Simulation summary

At the r2SCAN+U+rVV10 level, rhombohedral CrI3 shows an average second-order on-site IFC of Cr atoms of 142 N/m and an average second-order on-site IFC of I atoms of 72 N/m.

At the r²SCAN level, MnP-type MoAs (Pnma) shows an rms vibrational amplitude of molybdenum along a single axis at T = 298 K of 0.063 Å and an rms vibrational amplitude of arsenic along a single axis at T = 298 K of 0.065 Å.

At the r²SCAN level, tetragonal C2 Hf1 Zr1 (No. 123) shows a superconducting Tc (mu* = 0.10) of 0.00 K and a superconducting Tc (mu* = 0.16) of 0.00 K.

According to r2SCAN+U, Ba3Co10O17 (R-3m) has an rms vibrational amplitude of barium along a single axis at T = 298 K of 0.083 Å, an rms vibrational amplitude of cobalt along a single axis at T = 298 K of 0.061 Å and an rms vibrational amplitude of oxygen along a single axis at T = 298 K of 0.079 Å.

According to r²SCAN, orthorhombic NaSi2O4(OH)·H2O (No. 43) (remark: signs depend on the cell's orientation) has a second-harmonic generation coefficient d33 of -0.19 pm/V, a second-harmonic generation coefficient d31 of 0.06 pm/V and a second-harmonic generation coefficient d32 of -0.01 pm/V.

At the r2SCAN+rVV10 and r2SCAN level, cubic CsK2Sb shows a valence-band Fröhlich constant of 3.78, a stabilisation energy of the hole polaron of 50 meV, a hole-polaron mass m_pol of 4.4 m0 and an average LO phonon energy of 13 meV.

According to r2SCAN+U, monoclinic Ca1 Fe1 La1 O6 Ti1 (No. 7) (remark: without LO-TO splitting) has a highest phonon wavenumber at q = 0 (without LO–TO splitting) of 747 1/cm.

According to r²SCAN, AgGaS2 (Pna21) (remark: signs depend on the cell's orientation) has an electronic contribution to the electro-optic coefficient r33 of 2.01 pm/V, an electronic contribution to the electro-optic coefficient r13 of -0.80 pm/V, an electronic contribution to the electro-optic coefficient r23 of -0.74 pm/V, an electronic contribution to the electro-optic coefficient r51 of -0.76 pm/V and an electronic contribution to the electro-optic coefficient r42 of -0.72 pm/V.